Computed values

At the r2SCAN+SOC level, ε-Cu₃Sn (space group Pmmn) (DFT-r2SCAN optimised structure, a_0 < c_0 < b_0) shows an areal ballistic conductance for transport normal to the (111) plane of 0.773 ×10¹⁵ S/m².
At the LAK level, alpha′-Ag3In (space group Pm-3m) (remark: not checked against measurements) shows an areal ballistic conductance for transport normal to the (001) plane of 0.790 ×10¹⁵ S/m², an areal ballistic conductance for transport normal to the (110) plane of 0.843 ×10¹⁵ S/m², an areal ballistic conductance for transport normal to the (111) plane of 0.832 ×10¹⁵ S/m² and an orientation-averaged ballistic conductance per unit area of 0.822 ×10¹⁵ S/m².
At the DFT (PBEsol) level, La₂Ni₂In (space group Pbam) (r²SCAN meta-GGA geometry, axes labelled b, a, c from longest to shortest) shows an areal ballistic conductance for transport normal to the (001) plane of 0.438 ×10¹⁵ S/m², an areal ballistic conductance for transport normal to the (100) plane of 0.265 ×10¹⁵ S/m², an areal ballistic conductance for transport normal to the (010) plane of 0.318 ×10¹⁵ S/m², an areal ballistic conductance for transport normal to the (110) plane of 0.284 ×10¹⁵ S/m², an areal ballistic conductance for transport normal to the (101) plane of 0.410 ×10¹⁵ S/m² and an areal ballistic conductance for transport normal to the (011) plane of 0.437 ×10¹⁵ S/m².
At the DFT (PBEsol) level, YMgCu₄ (space group F4̄3m) (structure optimized with r2SCAN) shows an areal ballistic conductance for transport normal to the (001) plane of 0.540 ×10¹⁵ S/m², an areal ballistic conductance for transport normal to the (110) plane of 0.595 ×10¹⁵ S/m² and an areal ballistic conductance for transport normal to the (111) plane of 0.592 ×10¹⁵ S/m².
At the DFT (PBEsol) level, ScCoB₄ (space group Pbam) (r²SCAN meta-GGA geometry, axes labelled b, a, c from longest to shortest) shows an areal ballistic conductance for transport normal to the (001) plane of 0.408 ×10¹⁵ S/m², an areal ballistic conductance for transport normal to the (100) plane of 0.407 ×10¹⁵ S/m², an areal ballistic conductance for transport normal to the (010) plane of 0.409 ×10¹⁵ S/m², an areal ballistic conductance for transport normal to the (110) plane of 0.417 ×10¹⁵ S/m², an areal ballistic conductance for transport normal to the (101) plane of 0.409 ×10¹⁵ S/m² and an areal ballistic conductance for transport normal to the (011) plane of 0.405 ×10¹⁵ S/m².
At the DFT (PBEsol) level, NaCl-type silver fluoride (structure optimized with r2SCAN) (remark: it has a gap, or nearly one, in some functional, so may be no metal; the lattice has imaginary phonons at 295 K in one or more functionals) shows an areal ballistic conductance for transport normal to the (001) plane of 0.110 ×10¹⁵ S/m², an areal ballistic conductance for transport normal to the (110) plane of 0.124 ×10¹⁵ S/m² and an areal ballistic conductance for transport normal to the (111) plane of 0.125 ×10¹⁵ S/m².
According to HSE06 hybrid DFT, HfRuSi (space group Ima2) (r²SCAN meta-GGA geometry, axes labelled b, a, c from longest to shortest) has an areal ballistic conductance for transport normal to the (001) plane of 0.134 ×10¹⁵ S/m², an areal ballistic conductance for transport normal to the (100) plane of 0.336 ×10¹⁵ S/m², an areal ballistic conductance for transport normal to the (010) plane of 0.0913 ×10¹⁵ S/m², an areal ballistic conductance for transport normal to the (110) plane of 0.296 ×10¹⁵ S/m², an areal ballistic conductance for transport normal to the (101) plane of 0.254 ×10¹⁵ S/m² and an areal ballistic conductance for transport normal to the (011) plane of 0.135 ×10¹⁵ S/m².
According to LAK, Li2Pd (space group P6/mmm) (remark: not checked against measurements; the lattice has imaginary phonons at 295 K in one or more functionals) has an areal ballistic conductance for transport normal to the (0001) plane of 0.833 ×10¹⁵ S/m², an areal ballistic conductance for transport normal to the (101̄0) plane of 0.433 ×10¹⁵ S/m², an areal ballistic conductance for transport normal to the (112̄0) plane of 0.418 ×10¹⁵ S/m², an areal ballistic conductance for transport normal to the (101̄1) plane of 0.721 ×10¹⁵ S/m² and an orientation-averaged ballistic conductance per unit area of 0.598 ×10¹⁵ S/m².
According to HSE06 hybrid DFT, K₃Au₅In (space group Imma) (DFT-r2SCAN optimised structure, a_0 < c_0 < b_0) has an areal ballistic conductance for transport normal to the (001) plane of 0.179 ×10¹⁵ S/m², an areal ballistic conductance for transport normal to the (100) plane of 0.232 ×10¹⁵ S/m², an areal ballistic conductance for transport normal to the (010) plane of 0.172 ×10¹⁵ S/m², an areal ballistic conductance for transport normal to the (110) plane of 0.233 ×10¹⁵ S/m², an areal ballistic conductance for transport normal to the (101) plane of 0.215 ×10¹⁵ S/m² and an areal ballistic conductance for transport normal to the (011) plane of 0.176 ×10¹⁵ S/m².
According to LAK, Rh2Si (space group Pnma) (remark: not checked against measurements) has an areal ballistic conductance for transport normal to the (111) plane of 0.509 ×10¹⁵ S/m² and an orientation-averaged ballistic conductance per unit area of 0.529 ×10¹⁵ S/m².
At the r2SCAN+SOC level, YOsB₂ (space group Pnma) (r²SCAN geometry, b < a < c setting) shows an areal ballistic conductance for transport normal to the (001) plane of 0.137 ×10¹⁵ S/m², an areal ballistic conductance for transport normal to the (100) plane of 0.152 ×10¹⁵ S/m², an areal ballistic conductance for transport normal to the (010) plane of 0.152 ×10¹⁵ S/m², an areal ballistic conductance for transport normal to the (110) plane of 0.156 ×10¹⁵ S/m², an areal ballistic conductance for transport normal to the (101) plane of 0.145 ×10¹⁵ S/m² and an areal ballistic conductance for transport normal to the (011) plane of 0.148 ×10¹⁵ S/m².
According to LAK, CaCd2 (space group P63/mmc) (r2SCAN structure) has an areal ballistic conductance for transport normal to the (0001) plane of 0.347 ×10¹⁵ S/m², an areal ballistic conductance for transport normal to the (101̄0) plane of 0.369 ×10¹⁵ S/m², an areal ballistic conductance for transport normal to the (112̄0) plane of 0.386 ×10¹⁵ S/m² and an areal ballistic conductance for transport normal to the (101̄1) plane of 0.390 ×10¹⁵ S/m².
According to r2SCAN+SOC, LuRhIn (space group Pnma) (r²SCAN geometry, b < a < c setting) has an areal ballistic conductance for transport normal to the (111) plane of 0.498 ×10¹⁵ S/m².
According to r2SCAN meta-GGA, beta-brass (CuZn) (space group Pm-3m) (r2SCAN structure) has an areal ballistic conductance for transport normal to the (001) plane of 1.05 ×10¹⁵ S/m², an areal ballistic conductance for transport normal to the (110) plane of 1.03 ×10¹⁵ S/m² and an areal ballistic conductance for transport normal to the (111) plane of 1.09 ×10¹⁵ S/m².
According to LAK, tetrapalladium sulfide (space group P4̄2₁c) (structure optimized with r2SCAN) has an areal ballistic conductance for transport normal to the (001) plane of 0.254 ×10¹⁵ S/m², an areal ballistic conductance for transport normal to the (100) plane of 0.389 ×10¹⁵ S/m², an areal ballistic conductance for transport normal to the (110) plane of 0.411 ×10¹⁵ S/m², an areal ballistic conductance for transport normal to the (101) plane of 0.349 ×10¹⁵ S/m² and an areal ballistic conductance for transport normal to the (111) plane of 0.376 ×10¹⁵ S/m².
At the LAK level, Ta₃AlC₂ MAX phase (structure optimized with r2SCAN) shows an areal ballistic conductance for transport normal to the (0001) plane of 0.0720 ×10¹⁵ S/m², an areal ballistic conductance for transport normal to the (101̄0) plane of 0.0892 ×10¹⁵ S/m², an areal ballistic conductance for transport normal to the (112̄0) plane of 0.0903 ×10¹⁵ S/m² and an areal ballistic conductance for transport normal to the (101̄1) plane of 0.0890 ×10¹⁵ S/m².
At the LAK level, SrRu2Ge2 (space group I4/mmm) (r2SCAN structure) shows an areal ballistic conductance for transport normal to the (001) plane of 0.241 ×10¹⁵ S/m², an areal ballistic conductance for transport normal to the (100) plane of 0.284 ×10¹⁵ S/m², an areal ballistic conductance for transport normal to the (110) plane of 0.289 ×10¹⁵ S/m², an areal ballistic conductance for transport normal to the (101) plane of 0.296 ×10¹⁵ S/m² and an areal ballistic conductance for transport normal to the (111) plane of 0.295 ×10¹⁵ S/m².
At the HSE06 hybrid DFT level, V₃B₄ (space group Immm) (r2SCAN-optimized geometry with lattice parameters a < b < c) shows an areal ballistic conductance for transport normal to the (001) plane of 0.692 ×10¹⁵ S/m², an areal ballistic conductance for transport normal to the (100) plane of 0.844 ×10¹⁵ S/m², an areal ballistic conductance for transport normal to the (010) plane of 0.751 ×10¹⁵ S/m², an areal ballistic conductance for transport normal to the (110) plane of 0.764 ×10¹⁵ S/m², an areal ballistic conductance for transport normal to the (101) plane of 0.838 ×10¹⁵ S/m² and an areal ballistic conductance for transport normal to the (011) plane of 0.747 ×10¹⁵ S/m².
According to r2SCAN meta-GGA, SrNi₂P₂ (space group I4/mmm) (structure optimized with r2SCAN) has an areal ballistic conductance for transport normal to the (001) plane of 0.384 ×10¹⁵ S/m², an areal ballistic conductance for transport normal to the (100) plane of 0.821 ×10¹⁵ S/m², an areal ballistic conductance for transport normal to the (110) plane of 0.805 ×10¹⁵ S/m², an areal ballistic conductance for transport normal to the (101) plane of 0.793 ×10¹⁵ S/m² and an areal ballistic conductance for transport normal to the (111) plane of 0.792 ×10¹⁵ S/m².
At the DFT (PBEsol) level, Td-niobium iridium tetratelluride (space group Pmn2₁) (r2SCAN-optimized geometry with lattice parameters a < b < c) (remark: without dispersion, so weakly bound layers or chains may lie too far apart) shows an areal ballistic conductance for transport normal to the (111) plane of 0.0847 ×10¹⁵ S/m².
At the DFT (PBEsol) level, LuPtGa (space group Pnma) (r²SCAN geometry, b < a < c setting) shows an areal ballistic conductance for transport normal to the (001) plane of 0.394 ×10¹⁵ S/m², an areal ballistic conductance for transport normal to the (100) plane of 0.603 ×10¹⁵ S/m², an areal ballistic conductance for transport normal to the (010) plane of 0.540 ×10¹⁵ S/m², an areal ballistic conductance for transport normal to the (110) plane of 0.585 ×10¹⁵ S/m², an areal ballistic conductance for transport normal to the (101) plane of 0.548 ×10¹⁵ S/m² and an areal ballistic conductance for transport normal to the (011) plane of 0.510 ×10¹⁵ S/m².
At the r2SCAN meta-GGA level, LiCu₂Ge (space group Fm3̄m) (remark: not checked against measurements) shows an areal ballistic conductance for transport normal to the (001) plane of 0.812 ×10¹⁵ S/m², an areal ballistic conductance for transport normal to the (110) plane of 0.792 ×10¹⁵ S/m², an areal ballistic conductance for transport normal to the (111) plane of 0.808 ×10¹⁵ S/m² and an orientation-averaged ballistic conductance per unit area of 0.803 ×10¹⁵ S/m².
According to LAK, MgHg (space group Pm-3m) (r2SCAN structure) has an areal ballistic conductance for transport normal to the (001) plane of 0.890 ×10¹⁵ S/m², an areal ballistic conductance for transport normal to the (110) plane of 0.947 ×10¹⁵ S/m² and an areal ballistic conductance for transport normal to the (111) plane of 0.988 ×10¹⁵ S/m².
At the HSE06 hybrid DFT level, Y2Ni2Sn (space group Immm) (r2SCAN structure, axes a < b < c) shows an areal ballistic conductance for transport normal to the (111) plane of 0.413 ×10¹⁵ S/m².